| Compound | Case | Theory | Remark | Result |
|---|---|---|---|---|
| interstitial H near the interface of orthorhombic HfO2(100) on amorphous Al2O3 | 3.5 Å into the amorphous Al2O3 from interface 1, bonded to 1 O at charge +1, bonded to 2 Al at charge -1 | DFT (r2SCAN) | one site in one model; a metastable level in HSE06; its depth differs with its charge; the same calculation in HSE06 missed its lab check | position of the +1/0 level above the valence-band top of orthorhombic HfO2 4.82 eV |
| O vacancy with 2 H atoms added near the interface between orthorhombic HfO2(100) and amorphous SiO2 | 0.3 Å into the orthorhombic HfO2 from interface 1 | TASK | one site in one model; the same calculation in HSE06 missed its lab check | position of the +2/0 level above the valence-band top of orthorhombic HfO2 3.57 eV |